Li on W's site in amorphous W4N, mean over sites by r2SCAN meta-GGA (remark: not checked against measurements; a learned potential made the glass; some hops don't start from their lowest state; only 1 site gave a value; sites were chosen for an easy hop of the host's atom) → binding energy to a neighboring W vacancy (positive = attractive) 0.65 eV, barrier to jump into a neighbouring W vacancy 0.16 eV, Ea(vacancy hop) − Ea(W self-hop), from barrier difference minus vacancy binding -1.20 eV
Nb on W's site in amorphous Ni55W45, mean over sites by RPBE on r2SCAN geometries (remark: not checked against measurements; a learned potential made the glass; only 1 site gave a value; sites were chosen for an easy hop of the host's atom) → binding energy to a neighboring W vacancy (positive = attractive) 0.09 eV, barrier to jump into a neighbouring W vacancy 0.62 eV